Formula, Symmetry, Case, Functional, Result
Nb2Ni, "P63/mmc, #194", -, MS2, electronic DOS in a window of about ±0.2 eV centered on the Fermi energy 1.324 states/eV per atom
Sc6O, "P-31m, #162", at 1.5 GPa, SCAN+rVV10, electronic DOS in a window of about ±0.2 eV centered on the Fermi energy 1.402 states/eV per atom
Ti3Pt4, I4/mmm, +0.8% uniaxial strain along [100], r²SCAN+SOC, electronic DOS in a window of about ±0.2 eV centered on the Fermi energy 0.709 states/eV per atom
rhodium monophosphide, "Cmcm, #63", -, HSE06, electronic DOS in a window of about ±0.2 eV centered on the Fermi energy 0.359 states/eV per atom; Fermi velocity averaged over the Fermi surface 4.670 10⁵ m/s
Y3IrAg2, P-3m1, -, HSE06, electronic DOS in a window of about ±0.2 eV centered on the Fermi energy 0.603 states/eV per atom; G_Hill 34.39 GPa; E_VRH 91.29 GPa; elastic constant C11 134.8 GPa; elastic constant C12 72.32 GPa; elastic constant C13 60.80 GPa
zirconium ditelluride, "R-3m, #166", +1% biaxial strain in the (0001) plane, r²SCAN+D3(BJ), electronic DOS in a window of about ±0.2 eV centered on the Fermi energy 0.183 states/eV per atom; Fermi velocity averaged over the Fermi surface 3.934 10⁵ m/s; strain energy per atom 1.706 meV per atom; ⟨σ∥⟩ (tension positive) 0.859 GPa
YRu2P2, "I4/mmm, #139", -, WC, electronic DOS in a window of about ±0.2 eV centered on the Fermi energy 0.386 states/eV per atom
Nb2Pt, I4/mcm, -, r²SCAN+SOC, electronic DOS in a window of about ±0.2 eV centered on the Fermi energy 0.836 states/eV per atom
TaSi, "P-6m2, #187", on the lattice of TaAs, r²SCAN, electronic DOS in a window of about ±0.2 eV centered on the Fermi energy 1.040 states/eV per atom; Fermi velocity averaged over the Fermi surface 2.917 10⁵ m/s
Sn3Ge5, "Cm, #8", +2% biaxial strain in the (001) plane, rSCAN, electronic DOS in a window of about ±0.2 eV centered on the Fermi energy 0.048 states/eV per atom
LaNiBi2, P4/nmm, -, LDA, electronic DOS in a window of about ±0.2 eV centered on the Fermi energy 0.698 states/eV per atom
MoAl, "Cm, #8", -, r²SCAN, electronic DOS in a window of about ±0.2 eV centered on the Fermi energy 0.650 states/eV per atom; direction-averaged Drude plasma frequency 2.888 eV; directionally averaged resistivity–mean free path product 15.82 10⁻¹⁶ Ω m²
CaScZn4, "Pmmm, #47", "+2% biaxial strain in the (001) plane, other dimensions held", HSE06, electronic DOS in a window of about ±0.2 eV centered on the Fermi energy 0.469 states/eV per atom; strain energy per atom 6.465 meV per atom; ⟨σ∥⟩ (tension positive) 2.516 GPa
Hf2RhCu3, P4mm, at 16 GPa, HSE06, electronic DOS in a window of about ±0.2 eV centered on the Fermi energy 0.373 states/eV per atom
AgNi7, "P4/mmm, #123", -, PBEsol, electronic DOS in a window of about ±0.2 eV centered on the Fermi energy 1.518 states/eV per atom; spin polarization ratio near the Fermi energy -76.42 %; G_Hill 86.81 GPa; E_VRH 228.3 GPa; elastic constant C11 349.1 GPa; elastic constant C12 107.2 GPa
La2Zn3InAl4, "Amm2, #38", -, r²SCAN, electronic DOS in a window of about ±0.2 eV centered on the Fermi energy 0.236 states/eV per atom; G_Hill 41.29 GPa; E_VRH 104.8 GPa; Poisson's ratio (Hill) 0.269; polycrystalline longitudinal elastic wave velocity vl 4.841 km s⁻¹; polycrystalline transverse sound velocity 2.723 km s⁻¹